First-principles data

| compound | symmetry | system | measured | method | remark | result |
|---|---|---|---|---|---|---|
| SrMgPdSi2 | I-4m2 | - | - | GGA-PBEsol | - | B0 82 GPa |
| Mg2Y3In intermetallic | P4/mmm, tetragonal | (110) slab, 5.3 Å thick layer | - | r²SCAN+D3(BJ)-ATM | - | calculated electronic band gap 0.00 eV |
| Fe4Ni5 intermetallic | I4/mmm, tetragonal | (100) slab, 15.0 Å thick layer | - | HSE | doubtful: it includes the strain energy of another functional's geometry | specific surface energy 2.08 J/m2 |
| ScZnIn2 | - | (001) film, about 7 Å thick ({0001} on the underlying hexagonal axes), with Ga for the outermost In | - | r²SCAN | - | work function 3.84 eV |
| MgLa2Zn | Fm-3m | (110) surface, 5.4 Å film | - | GGA-PBEsol | - | density of electronic states g(E) within roughly 0.2 eV on either side of the Fermi level 1.593 states/eV per atom |
| WRu3CoSi5 | P4mm | (110) surface, 4.1 Å film | - | r²SCAN | - | mean nearest-neighbour distance 2.387 Å; z_max − z_min of the slab's atomic positions 2.228 Å; minimum atomic pair distance r_min 2.320 Å |
| Nb4AlB | P4/mcc | - | - | vdW-DF2 | - | calculated electronic band gap 0.00 eV |
| ScInGe2O7 | C2 | neutral In interstitial, 33-atom cell, from the pure elements | - | HSE | doubtful: it includes the strain energy of another functional's geometry | defect formation enthalpy ΔHf 4.69 eV |
| hafnium platinum sulfide HfPt2S6 | R-3, rhombohedral | nanosheet, 1 ML | - | HISS+SOC | - | average electron effective mass 1.06 m_e |
| PbTiO3 | P21/m | neutral O vacancy (1-fold site), 30-atom cell, from the pure elements | - | MACE-MPA-0 (machine-learned potential) | - | defect formation enthalpy ΔHf 4.80 eV |
| Fe3RhCo2 intermetallic | P4/mmm, tetragonal | (110) slab, 4.0 Å thick layer | - | PBEsol+DMFT | - | long-time d-shell moment in the paramagnet (maximum over sites) 2.732 Bohr magnetons; largest unscreened (instantaneous) d-shell local moment 2.902 Bohr magnetons |
| Y3TaO7 | Cmcm | - | - | RS-DDH | - | calculated width of the largest electronic gap close to EF 5.809 eV; calculated energy gap between occupied and unoccupied states 5.809 eV |
| potassium sodium cadmium antimonide KNaCd2Sb2 | P-3m1, trigonal | (11-20) slab, 7.2 Å thick layer | - | DFT-LDA | doubtful: it includes the strain energy of another functional's geometry | specific surface energy 0.47 J/m2 |
| CaNi5In intermetallic | C2/m, monoclinic | substitutional Au impurity at the Ni site (6-fold site), substitution level 1/30 | - | MACE-MPA-0 (machine-learned potential) | - | substitutional energy -0.25 eV |
| cubic calcium fluoride | - | substitutional Nb impurity at the Ca site, substitution level 1/8 | undoped CaF2 (Fm-3m): band gap = 12.6 eV | r²SCAN+rVV10 | - | calculated width of the largest electronic gap close to EF 6.284 eV |
| In6NP4As | R3 | - | - | GGA-PBEsol | - | formation energy from the elements -0.12 eV/atom |
| Ga3InN2As2 | Pm, monoclinic | neutral As-on-N antisite (next to 3 Ga and 1 In), vs. pure elements, 32 atoms/cell | - | BEEF-vdW | doubtful: it includes the strain energy of another functional's geometry | defect formation enthalpy ΔHf -0.34 eV |
| Ga2Cd4AgCuSe8 | Pm, monoclinic | - | - | GGA-PBEsol | - | mean atomic volume 25.5 Å³ per atom |
| Sr4CaB3N6 | Im-3m | P substituting for N, 1 in 12 | - | GGA-PBEsol | - | substitutional energy 1.93 eV |
| CsRbHCl | R3m | (11-20) surface, 9.1 Å film | - | DFT-LDA | - | valence band maximum below the vacuum level 3.83 eV |
| beryllium mercury zinc sulfide BeHgZnS3 | Imm2, orthorhombic | (100) slab, 7.4 Å thick layer | - | r²SCAN | - | valence band maximum below the vacuum level 5.69 eV |
| Zn4SSe2Te | R3m | (11-20) surface, 6.0 Å film | - | GGA-PBEsol | - | valence band maximum below the vacuum level 5.59 eV |
| layered perovskite distrontium ruthenate | I4/mmm, tetragonal | substitutional Rh impurity at the Ru site, substitution level 1/5 | - | r²SCAN | - | spin polarisation near the Fermi level -62.70 % |
| Ni5Co6 | C2/m | - | - | EAM (force field) | - | B0 179 GPa |